Crystal  Symmetry  System  Theory  Remark  Result
magnesium aluminium oxide spinel  Fd-3m  substitutional phosphorus on the oxygen site  DFT (r2SCAN)  -  distance from the P atom to its nearest neighbour, O (charge +3) 1.75 Å; displacement of the P atom from the lattice site (charge +3) 1.15 Å; distance from the P atom to its nearest neighbour, Mg (charge +1) 2.36 Å; displacement of the P atom from the lattice site (charge +1) 0.58 Å
In-on-Hf substitutional defect near the amorphous HfO2/amorphous InGaZnO4 heterointerface  -  a-HfO2, 5.7 Å from interface 1, 7-fold O-coordinated site, EF = VBM of a-InGaZnO4, μ referenced to tetragonal In and hcp Hf  HISS  one site in one model; a hybrid's energy for a metal is a doubtful reference; not checked against measurements  formation energy (charge 0) 8.09 eV; formation energy (charge -1) 9.69 eV
reaction Hf(cyclo[CCHCHCHCH])Cp(NH)* → Hf(cyclo[CCHCHCHCH])(Cp)* + NH* on Hf/N-terminated HfN(100)  -  -  rev-vdW-DF2  this method missed its lab check  activation barrier from the adsorbed reactant 2.28 eV
FE Hf0.5Zr0.5O2(111) (Pca2_1) between (111)-oriented platinum plates with no voltage across them  -  6 cation planes thick, ordered alloy, fcc Pt strained to fit the film, abrupt single-domain model, polarization counted from cubic fluorite, with 1/2 N added for each outermost cation at its top interface  PBEsol on r2SCAN+rVV10 geometries  not checked against measurements; an electrode reconstructed  difference between the polarities in the two interfaces' mean electron barrier (polarized up minus down) -0.35 eV; energy difference between the polarities (polarized up minus down) -0.02 J/m²